Task: estimate the derived from G₀W₀@HSE06 result for Li₃TbTe₃ (No. 148) (remark: 4f levels left out).
Answer: G₀W₀ quasiparticle gap opening relative to HSE06 0.79 eV

Task: estimate the r2SCAN result for Y₃Te₂ (No. 62).
Answer: K0 66 GPa